Simulation summary

α-arsenic tritelluride (C2/m), arsenic-site tungsten, 4i Wyckoff site, 6 Te neighbours, mean distance 2.87 Å
functional: r2SCAN+rVV10
remark: the spin is unsure; this charge state isn't settled
μ_W in the PAW sphere at defect charge state q = +2: 0.90 μB
μ_W in the PAW sphere at defect charge state q = +1: 1.51 μB

amorphous InGaZnO4 generated with a cooling rate of 270 K/ps, O atom (bonded to 2 In and 1 Ga; 2.74 Å from the defect) at an O vacancy holding one H (charge -1; as H on metal; the missing O was bonded to 2 In and 2 Ga; nearest metals Ga at 2.1 Å, In at 2.4 Å, Ga at 2.4 Å, In at 2.8 Å and In at 3.2 Å)
functional: r²SCAN
remark: not checked against measurements; a learned potential made the glass; it may ionize in a larger cell; metals trap two of the electrons, and in HSE06 such forms are almost never as stable as charge +1; includes a lasting rearrangement of the glass; without the cell's charged background, about 0.2 eV higher per unit of positive charge; with the core hole its sign may differ
O 1s binding energy shift in the initial-state approximation, relative to the O mean in the pristine film: -0.57 eV
O 1s binding energy shift without final-state effects, relative to the same atom in the absence of the defect: -0.53 eV

gas-phase reaction RhF3 → RhF2 + F
functional: a collision-limit estimate on ωB97M-V//PBE0-D3(BJ) with Lindemann falloff
remark: not checked against measurements; unsure, as CCSD(T) disagrees
log10 of the upper limit to the rate constant in s⁻¹ at 300 °C in 100 Pa of N2: -8.8

β-Si3N4 (P63/m), Se on N's site, 2c (on the threefold axis) N site, charge +1, no free-carrier scattering, 1e20 defects/cm³, averaged over directions
functional: r2SCAN + T-matrix and Boltzmann transport
remark: this method missed its lab check on dopants that give free carriers; the defect's scattering is probably a little low; this method makes the pure crystal's conductivity far too high
300 K thermal resistivity rise due to defects: 6.7 m K/kW

β-gallium(III) oxide (C2/m), defect pair of an oxygen vacancy and an oxygen vacancy, on O bonded to 3 Ga at 1.91 Å on average and O bonded to 4 Ga at 2.01 Å on average, magnetization 1 μB per cell at charge +3 and 0 μB per cell at charge +2, not the lowest-energy form at charge +2
functional: r²SCAN
remark: one charge is never the lowest (negative U); the pair isn't bound at some charges; such energies were too low in their lab check
Eem^vert (e⁻ capture, initial q = +3): 0.90 eV

ligand redistribution NiCl2(g) + Al(CH3)3(g) → Ni(CH3)Cl(g) + Al(CH3)2Cl(g)
functional: CCSD(T)//ωB97X-D3(BJ)
remark: not checked against measurements
ΔHr(T = 298 K): -15.8 kJ/mol

a-InGaZnO (In:Ga:Zn = 2:1:3), H atom (neighbours Ga at 1.68 Å (which has 3 O), Zn at 2.01 Å (3 O); nearest O at 2.77 and 2.88 Å) at an O vacancy holding one H (charge +1; as H on metal; the missing O was bonded to 1 In, 1 Ga and 2 Zn; nearest metals Ga at 1.8 Å, Zn at 2.0 Å, Zn at 2.4 Å, In at 2.6 Å and Zn at 3.5 Å)
functional: r²SCAN
remark: such values missed their lab check, which had only other elements; a learned potential made the glass
nuclear quadrupole coupling constant C_Q of ²H: 0.051 MHz
quadrupole asymmetry parameter η: 0.14

Y_i in amorphous Ti37Al27C36, starting positions at the largest voids, after relaxation, mean over sites
functional: r²SCAN
remark: a learned potential made the glass
local moment on the Y atom at its resting site: 0.0 μB
equilibrium distance between Y and the closest atom: 2.43 Å

CF4 adsorbed on dried amorphous SiO2, with strained, exposed Si and 1.4 free OH per nm², coverage 0.69 per nm², intact
functional: r2SCAN+rVV10
remark: one small patch, and a learned potential made the glass; the surface is metastable, as it has a lower form
net atoms-in-molecules (Bader) charge on the adsorbate: -0.02 e
VL shift upon adsorption: -0.01 eV

Rh (rhodium metal) (Fm-3m), substitutional Mn on the Rh site at the 1/2⟨110⟩ edge dislocation, b = 1/2⟨110⟩, ξ ∥ ⟨112⟩, (111) glide plane, defect repeated periodically every 9.3 Å along the line
functional: GGA-PBEsol
nearest-neighbor distance of Mn at the dislocation core: 2.49 Å
Loewdin partial charge of the manganese atom at the dislocation core: 0.48 e
Hirshfeld moment on the Mn atom at the dislocation core: 2.58 μB
core-centre distance of the minimum-energy site: 2.9 Å
excess Voronoi volume of its most stable site in the clean dislocation core: -2.1 %

the reaction C2H5* → C2H4* + H* on Si-terminated C49-TiSi2(021) (axes a < c < b)
functional: RPBE//rev-vdW-DF2
remark: not checked against measurements
ΔrE for separately adsorbed species: 0.50 eV

hydroxylated m-HfO2(-111) with terminal and bridging OH coverages of 2.3 and 2.3 nm⁻², O atom (bonded to C, and to Hf of the surface) of intact adsorbed tBuCOOH, surface coverage 0.76 nm⁻²
functional: r2SCAN ΔSCF on r2SCAN+rVV10 geometries
remark: not checked against measurements; at best metastable, as a reacted form is lower
core-level O 1s binding-energy shift (relative to O bonded to C in gaseous tBuCOOH): -0.56 eV
initial-state part of the O 1s shift (relative to O bonded to C in gaseous tBuCOOH): 0.97 eV
final-state (screening) part of the O 1s shift (relative to O bonded to C in gaseous tBuCOOH): -1.53 eV

a-InGaZnO (In:Ga:Zn = 3:1:1), In atom (with a share of the trapped electrons; neighbours O at 2.16, 2.19, 2.29 and 2.33 Å; nearest metal In at 2.81 Å; 3.61 Å from the defect) at interstitial H (charge -1; as a hydroxyl; nearest metals In at 2.5 Å, Zn at 2.7 Å, In at 2.7 Å, In at 2.8 Å and In at 3.1 Å)
functional: r²SCAN
remark: a learned potential made the glass; it may ionize in a larger cell; metals trap two of the electrons, and in HSE06 such forms are almost never as stable as charge +1; includes a lasting rearrangement of the glass
change in s-orbital occupation in the atomic sphere relative to the same atom in the defect-free structure: 0.14

AgMo6S8 Chevrel phase, at the r2SCAN equilibrium geometry
functional: HSE06 + Boltzmann transport with a constant mean free path
remark: the same calculation in r2SCAN missed its lab check
apparent carrier concentration from the magnitude of the mean Hall coefficient at 295 K: 1.66 ×10²² cm⁻³
μH(295 K) per nm of mean free path: 1.02 cm² V⁻¹ s⁻¹

adsorbate-free Mo (110) facet, surface Mo atom (bonded to H and 10 Mo; level with the adsorbate-free surface's top heavy atom; one of 2 alike) beside the adsorbed product of the step Et* → CH2=CH2* + H* (earlier: Et is adsorbed alone), surface coverage 0.89 nm⁻²
functional: r2SCAN on r2SCAN+rVV10 geometries
remark: the product may have lower forms
ground-state partial charge on Mo from Bader analysis: 0.11 e
atoms-in-molecules (AIM) charge on Mo with the core vacancy present and its charge counted: -0.33 e
spread of initial-state Mo 3d5/2 binding-energy shifts over like sites (maximum minus minimum): 0.08 eV

ZnO (P63mc) with Zr on 1.39% of the Zn sites (5.9×10²⁰ cm⁻³), periodic array of neutral dopants, at the undoped r2SCAN lattice, no spin-orbit coupling
functional: r²SCAN
remark: the same calculation in HSE06 missed its lab check
calculated change in Eg with doping (host-like valence edge to host-like conduction edge): -0.016 eV

Mo_6 on fully CH3-terminated Si(111) (one CH3 on each top Si atom), most stable cluster geometry obtained, surface reaction not included
functional: rev-vdW-DF2
remark: the same calculation in r2SCAN+rVV10 missed its lab check; rests on an intact structure that is metastable against reacting with the surface
energy per atom relative to the bulk metal: 3.02 eV
per-atom atomisation energy of the adsorbed cluster into gas-phase atoms, leaving the clean slab: 3.74 eV
dissociation energy into adsorbed 4-atom and 2-atom clusters: 5.36 eV
dissociation energy into adsorbed 3-atom and 3-atom clusters: 7.17 eV

gas-phase dissociation Hf(NMe2)2 → Hf(NMe2) + NMe2
functional: CCSD(T)//ωB97X-D3(BJ)
remark: not checked against measurements
ΔE_diss(0 K): 4.06 eV

gaseous OsOF4, name: tetrafluorooxoosmium
functional: PBE0-D3(BJ)//ωB97X-D3(BJ)
ΔE(singlet → triplet) excluding zero-point energy: 0.40 eV

bare Ir(111), Cl atom (in ClSi; bonded to Si) of reacted SiH3Cl (split into ClSi (on Ir) and 3 × H (on Ir)), coverage 0.98 per nm²
functional: RPBE ΔSCF on r2SCAN+rVV10 geometries
remark: its lab check passed, but had no case like this; other products may be lower
Fermi-referenced Cl 2p3/2 XPS binding energy calibrated to a single measured peak: 199.60 eV

Ca-Ti co-doped wurtzite GaN with 25% Ca and 25% Ti on the cation sites, zero pressure, one Ga24Ca12Ti12N48 SQS
functional: r²SCAN
remark: not checked against measurements
thickness coupling coefficient kt²: 7.6 %

tin atom replacing molybdenum in a free-standing 2H-MoS2 monolayer
functional: r2SCAN+rVV10 + spin-orbit coupling
remark: such values missed their lab check
trap level Et − Ev (+/0): 0.13 eV
trap depth Ec − Et (+/0): 1.60 eV
defect level ε(+1/0) with respect to the vacuum level: -5.99 eV
trap level Et − Ev (0/-): 0.99 eV
trap depth Ec − Et (0/-): 0.74 eV
defect level ε(0/-1) with respect to the vacuum level: -5.13 eV

aqueous-phase reaction between Si(OH)(NH2)3 and H3PO4 giving Si(OH)(NH2)2(OP(O)(OH)2) and NH3, un-ionized molecules at 1 M in pure water, without explicit solvation
functional: LC-ωPBE-D3(BJ)/SMD//B3LYP-D4
remark: checked against only a few measurements
ΔG at 25 °C: -77.8 kJ/mol

a-InGaZnO (In:Ga:Zn = 4:2:3), nearest metal to an H on metal at an O vacancy holding one H (charge -1; with two electrons trapped on metals)
functional: r2SCAN ΔSCF
remark: not checked against measurements; a learned potential made the glass; without the cell's charged background, about 0.2 eV higher per unit of positive charge; most sites may ionize in a larger cell; some sites include a lasting rearrangement of the glass; most sites are probably less stable than at charge +1
site-averaged In 3d CLS (5 In sites, site BE minus mean In BE in the defect-free film): 0.14 eV
lowest In 3d chemical shift from the mean indium binding energy in the defect-free film (5 sites where the atom is indium): -0.28 eV
In 3d binding energy minus its mean over In atoms in the defect-free film, highest of 5 sites where the atom in question is In: 0.53 eV